| formula | case | method | remark | ²⁵Mg Fermi contact term a_iso [MHz] | ²⁵Mg axial hyperfine parameter b (A∥ = a + 2b) [MHz] |
|---|---|---|---|---|---|
| rock salt magnesia | hafnium-on-magnesium substitution, charge 0, spin 1, about C2h symmetry, nucleus: Mg with 6 O at 2.07 to 2.11 Å, 3.05 Å from the atom with the most spin, mean of 2 alike | PBEsol on HSE06 geometries | another electronic state than HSE06's; not a gapped ground state in this method; the isotropic part lacks core polarization | -4.98 | -0.08 |